Al4Pd2Sc3 (space group P-6) | optB88-vdW | density of electronic states g(E) within roughly 0.4 eV on either side of the Fermi level: 0.446 states/eV per atom
Sc3AsS2 (space group P-3m1), (10-10) face, 9.6 Å film | PBEsol | density of electronic states g(E) within roughly 0.2 eV on either side of the Fermi level: 0.566 states/eV per atom